Computed values

- orthorhombic B5N3Sb2 (Imm2): rSCAN computed electronic band gap 0.0 eV
- orthorhombic PbGe2S2Se (Cmc21): DD-r²SCANH computed electronic band gap 1.9 eV
- tetragonal FePdOTe (P4/nmm), -0.5% uniaxial strain parallel to [110]: PBEsol computed electronic band gap 0.0 eV
- tetragonal SnMnNa2S4 (I-4): GW (G0W0@r²SCAN) computed electronic band gap 2.8 eV; vs experiment: NaSn0.5Mn0.5S2 (alloy, trigonal, R-3m): band gap = 0.7 eV
- Mg2GaBiO6 (R3): PBEsol0 computed electronic band gap 3.7 eV
- W (Pm-3n), -0.5% uniaxial strain along [110]: HSEsol+SOC computed electronic band gap 0.0 eV; vs experiment: unstrained W (β, Pm-3n): band gap = 0 eV (a metal, no gap)
- tetragonal GaCu2Mg (P4/mmm), sheared by +2.4% between the [100] and [001] axes: HSE06 computed electronic band gap 0.0 eV
- trigonal Zn2Cu2Ca3P4 (P-3m1), -4.5% uniaxial strain parallel to [0001]: TASK computed electronic band gap 0.7 eV